First-principles data

Formula  System  Method  Remark  Sulfur binding energy (positive when bound, relative to the free atom) for a charge-conserving reaction at q = +2 [eV]  Sulfur binding energy (positive when bound, relative to the free atom) for a charge-conserving reaction at q = +1 [eV]  Sulfur binding energy (positive when bound, relative to the free atom) for a charge-conserving reaction at q = 0 [eV]  Sulfur binding energy referenced to the isolated atom (εF = E_VBM of 4H-SiC, positive if favorable) [eV]  Binding energy relative to an isolated S atom with the Fermi level at midgap of 4H-SiC (positive = bound) [eV]  E_bind(S) (isolated-atom reference, exothermic positive, EF = E_CBM of 4H-SiC) [eV]
ordinary C–C bond carrying an added S atom near the interface of SiO2 on the polar surfaces of 4H-SiC (model 4)  1.1 Å from the SiO2/4H-SiC(0001) Si-face interface (interface 1), on the 4H-SiC side  HISS  one site in one model; the defect moves or rebonds away from this site; not checked against measurements  1.64  2.46  1.39  1.64  1.39  1.39